Computed values

* bilayer of GaSe-type GaInS2 (S-In-Ga-S from the bottom) on SnSe2 sliding from AbC AbbA to AbC BccB stacking, sites labeled bottom to top, uppercase for anions and lowercase for cations, strained to the same lattice parameter: r²SCAN+rVV10 (remark: not checked against measurements; the shear stress is rough) peak interlayer shear stress (out of AbC AbbA stacking) 280 MPa
* bilayer of α-In2Se3-type In2S3 (fourfold side down) on α-In2Se3-type In2S3 (fourfold side up) sliding from AcBbA BaAcB to AcBbA CbBaC stacking, stacking written from the bottom layer up, anion sites capitalized: optB86b-vdW (remark: not checked against measurements; a layer's own planes slip at some shifts, so it may keep its form only by symmetry) peak interlayer shear stress (out of AcBbA CbBaC stacking) 372 MPa